According to DFT (LDA), AlInBN₃ (#164) (same cell size and shape as GaAlBN₃) has an electronic DOS in a window of about ±0.4 eV centered on the Fermi energy of 0.136 states/eV per atom.
At the vdW-DF-cx level, copper diselenide (#205) shows an electronic DOS in a window of about ±0.4 eV centered on the Fermi energy of 0.561 states/eV per atom.
At the DFT (LDA) level, Si₂CGe (#8) (uniaxial strain ε = -1.2% along [100]) shows an electronic DOS in a window of about ±0.4 eV centered on the Fermi energy of 0.131 states/eV per atom, an E_strain of 1.485 meV per atom and a longitudinal stress in uniaxial tension (+) or compression (−) of -2.699 GPa.
According to DFT (PBE), Ni₄CoSi₁₀ (#166) (uniaxial strain ε = -0.75% along [0001]) has an electronic DOS in a window of about ±0.4 eV centered on the Fermi energy of 0.237 states/eV per atom, an E_strain of 0.539 meV per atom and a longitudinal stress in uniaxial tension (+) or compression (−) of -1.768 GPa.
At the DFT (LDA) level, VTa₂C₃ (#15) shows an electronic DOS in a window of about ±0.4 eV centered on the Fermi energy of 0.444 states/eV per atom.
At the DFT (r2SCAN) level, MnV (#221) shows an electronic DOS in a window of about ±0.4 eV centered on the Fermi energy of 0.381 states/eV per atom.
At the DFT (PBE) level, Al₂NiRu (#99) shows an electronic DOS in a window of about ±0.4 eV centered on the Fermi energy of 0.470 states/eV per atom.
According to DFT (r2SCAN), MoHfO₄ (#4) has an electronic DOS in a window of about ±0.4 eV centered on the Fermi energy of 0.368 states/eV per atom.
At the vdW-DF level, Pd₂PSb₂I (#4) (same cell size and shape as Pd₂PSb₂Br) shows an electronic DOS in a window of about ±0.4 eV centered on the Fermi energy of 0.412 states/eV per atom.
According to DFT (r2SCAN), γ′-Fe₄C (ferromagnetic order) has an electronic DOS in a window of about ±0.4 eV centered on the Fermi energy of 0.731 states/eV per atom, a DOS spin polarization near E_F of -57.50 % and a largest atomic spin magnetic moment of 3.134 Bohr magnetons.
According to rev-vdW-DF2, Mo₃NbS₇Se (#156) (+1% isotropic strain within the (0001) plane) (remark: doubtful) has an electronic DOS in a window of about ±0.4 eV centered on the Fermi energy of 0.192 states/eV per atom.
According to rVV10, GaB₅N₅P (#156) has an electronic DOS in a window of about ±0.4 eV centered on the Fermi energy of 0.142 states/eV per atom.
At the DFT (r2SCAN) level, MoWNbC₃ (#187) (P6̄m2-type order, 14% pairs of dissimilar atoms) shows an electronic DOS in a window of about ±0.4 eV centered on the Fermi energy of 0.376 states/eV per atom.
At the DFT (PBE) level, Sn₆Cu₃AuCo₂ (#149) (uniaxial strain ε = +1.2% along [112̄0]) shows an electronic DOS in a window of about ±0.4 eV centered on the Fermi energy of 0.513 states/eV per atom.
According to LAK, MnHgTe₂ (#47) has an electronic DOS in a window of about ±0.4 eV centered on the Fermi energy of 0.274 states/eV per atom and a largest atomic spin magnetic moment of 4.334 Bohr magnetons.
At the DFT (LDA) level, NiMo₆S₈ (#148) (remark: doubtful) shows an electronic DOS in a window of about ±0.4 eV centered on the Fermi energy of 0.675 states/eV per atom and a DOS spin polarization near E_F of -6.73 %.
According to revTPSS, Sn₅Si₃C₄ (#6) has an electronic DOS in a window of about ±0.4 eV centered on the Fermi energy of 0.129 states/eV per atom.
According to r2SCAN+rVV10, SbGa₄AlN₆ (#156) (remark: doubtful) has an electronic DOS in a window of about ±0.4 eV centered on the Fermi energy of 0.206 states/eV per atom.
At the DFT (PBEsol) level, Sc₂YN₃ (#164) shows an electronic DOS in a window of about ±0.4 eV centered on the Fermi energy of 0.042 states/eV per atom.
At the rVV10 level, B4N3Sb (Amm2) shows an electronic DOS in a window of about ±0.4 eV centered on the Fermi energy of 0.128 states/eV per atom.
According to DFT (LDA), CrNb₃Hf₃N₇ (#8) (-1.5% isotropic strain within the (010) plane) has an electronic DOS in a window of about ±0.4 eV centered on the Fermi energy of 0.315 states/eV per atom, an E_strain of 8.591 meV per atom and an average in-plane stress (σ_xx + σ_yy)/2 (tensile > 0) of -8.826 GPa.
According to rVV10, Al₂B₄N₅P (#8) has an electronic DOS in a window of about ±0.4 eV centered on the Fermi energy of 0.093 states/eV per atom.
According to r2SCAN+D3(BJ), In₂PI (#156) (at a pressure of 6 GPa) has an electronic DOS in a window of about ±0.4 eV centered on the Fermi energy of 0.210 states/eV per atom.
According to DFT (LDA), Ti6C5N (P-3m1) has an electronic DOS in a window of about ±0.4 eV centered on the Fermi energy of 0.210 states/eV per atom.
According to DFT (PBE), Pd2SeS3 (Pc) (+1.6% biaxial strain in the (001) plane, other dimensions held) has an electronic DOS in a window of about ±0.4 eV centered on the Fermi energy of 0.186 states/eV per atom.
According to DFT (r2SCAN), ZrMn4Al8 (I4/mmm) (at 6 GPa) has an electronic DOS in a window of about ±0.4 eV centered on the Fermi energy of 0.501 states/eV per atom.
At the DFT (r2SCAN) level, In₂Co₉Au (#65) (at a pressure of 6 GPa) shows an electronic DOS in a window of about ±0.4 eV centered on the Fermi energy of 0.873 states/eV per atom, a DOS spin polarization near E_F of -67.71 % and a largest atomic spin magnetic moment of 1.889 Bohr magnetons.
According to r2SCAN+rVV10, ScB₂N₃ (#194) has an electronic DOS in a window of about ±0.4 eV centered on the Fermi energy of 0.341 states/eV per atom.
At the DFT (LDA) level, RuRhAl2 (Pm) shows an electronic DOS in a window of about ±0.4 eV centered on the Fermi energy of 0.348 states/eV per atom.
According to PW91, MnAl (Pm-3m) (remark: not the ground state; doubtful) has an electronic DOS in a window of about ±0.4 eV centered on the Fermi energy of 1.745 states/eV per atom.
At the DFT (LDA) level, Ni₈PdFe₂Mn (#47) (remark: doubtful) shows an electronic DOS in a window of about ±0.4 eV centered on the Fermi energy of 0.985 states/eV per atom.
At the WC level, VTiO₄ (#7) (remark: doubtful: the average over energy may be far from the value at the Fermi level itself, and can even change the other way) shows an electronic DOS in a window of about ±0.4 eV centered on the Fermi energy of 0.364 states/eV per atom.